Simulation summary

With r2SCAN+rVV10, we obtain for a TaS2 contact to 1L-PbI2 an unrelaxed work of adhesion of 0.205 J/m^2, an interface distance d of 3.48 Å, a WF of the contact of 6.11 eV and a change in vacuum level upon adsorption of the 2D material of -0.183 eV.